Simulation summary

At the DFT-PBE level, a (001) slab of CaAg intermetallic in Cmcm, no. 63 (film thickness 9.4 Å) shows a surface formation energy of 0.64 J m⁻².